Calculations on cleavage along a (111) plane doped with Mn at Cu sites in Cu [Fm-3m] (4.52 Mn atoms/nm² (1 per 4 primitive surface cells), charge-neutral supercell, cleaved between atomic layers 2.06 Å apart) with r²SCAN yield a traction at a rigid opening displacement of 0.25 Å of 17.9 GPa, a traction at a rigid opening displacement of 0.45 Å of 21.4 GPa, a traction at a rigid opening displacement of 0.49 Å of 21.6 GPa, a traction at a rigid opening displacement of 0.65 Å of 20.6 GPa, a traction at a rigid opening displacement of 0.9 Å of 17.3 GPa and a traction at a rigid opening displacement of 1.4 Å of 10.4 GPa.
Calculations on cleavage along a (0001) plane doped with Si at Co sites in Co [P63/mmc] (4.78 Si atoms/nm² (1 per 4 primitive surface cells), charge-neutral supercell, cleaved between atomic layers 1.98 Å apart) with GGA-PBEsol yield a traction at a rigid opening displacement of 2.2 Å of 5.39 GPa.